DFT results

(0001)-oriented α-Al2O3 with a hydroxylated surface, 15.3 bridge-bonded OH per nm², reaction OH* + CF3COOH → O2CCF3* + H2O (surface group's replacement), 1.37 nm² cell by HSE06-D3(BJ)//r2SCAN+rVV10 (remark: not checked against measurements) => energy of the separated products relative to the separated reactants -0.29 eV
the reaction TiF4* → TiF3* + F* on Si-terminated C54-TiSi2(111) precovered with 8.8 Si per nm², 1.36 nm² cell by r2SCAN+rVV10//rev-vdW-DF2 (remark: this method puts whole depositions too far uphill) => ΔE_rxn (species adsorbed separately) -0.17 eV
Si(111) with one H bonded to every outermost Si atom, etch step (*Si)GeBr3 → *SiBr + GeBr2(g) (GeBr2 leaving), 1.15 nm² cell by HSE06-D3(BJ)//r2SCAN+rVV10 (remark: not checked against measurements) => surface reaction energy before product desorption 0.47 eV
hydroxylated monoclinic-phase HfO2 (-111), OH site density 2.3 per nm² terminal plus 2.3 per nm² bridging, reaction O-Hf(NEtMe)3* + O → O-Hf(NEtMe)2(NMeCHMe)* + OH (hydrogen abstraction by a radical; following O-H* + Hf(NEtMe)4 → O-Hf(NEtMe)3* + HNEtMe; the grafted Hf is bonded to two O of the surface), 1.31 nm² cell by rev-vdW-DF2//r2SCAN+rVV10 (remark: not checked against measurements) => energy of the separated products relative to the separated reactants -0.79 eV, energy of the separated products relative to the separated reactants, at the best site found -0.86 eV